First-principles data

| Crystal | Space group | System | Method | Result |
|---|---|---|---|---|
| P4Si3 | P6_3/m | under 2 GPa pressure | GGA-PBE | average volume per atom 21 Å³/atom |
| K3Fe2Cl7 | I4/mmm | - | HSE06 | largest on-site spin moment 3.683 μ_B |